Calculations on N on O's site next to Sn on Hf's site in monoclinic HfO2 (space group P21/c) (charge +2, spin 1/2, on the O site with 3 Hf at a mean 2.08 Å, about C1 symmetry, nucleus: O with 1 N at 1.39 Å and 3 Hf at 2.25 to 2.28 Å, 1.39 Å from the atom with the most spin) with HSE06 yield a ¹⁷O isotropic hyperfine coupling constant of -12.7 MHz, a ¹⁷O dipolar hyperfine coupling T (A∥ = a_iso + 2T) of -21.2 MHz, a ¹⁷O quadrupole coupling constant of -11.6 MHz, a quadrupolar asymmetry parameter ηQ of 0.49, a spin density integrated over the atom's Voronoi cell of 0.112 electrons and a local s-channel spin population (PAW-sphere projection) of 0.002 electrons.
With HSE06, we obtain for a complex of a La-for-Al substitution and a La-for-Al substitution (LaAl–LaAl) in alpha-Al2O3 (charge +1, spin 1/2, about C1 symmetry, nucleus: O with 3 Al at 1.87 to 1.97 Å and 1 La at 2.64 Å, with the most spin) a ¹⁷O isotropic hyperfine coupling constant of -57.3 MHz, a ¹⁷O dipolar hyperfine coupling T (A∥ = a_iso + 2T) of -80.7 MHz, a ¹⁷O quadrupole coupling constant of -7.49 MHz, a quadrupolar asymmetry parameter ηQ of 0.35, a spin density integrated over the atom's Voronoi cell of 0.492 electrons and a local s-channel spin population (PAW-sphere projection) of 0.011 electrons.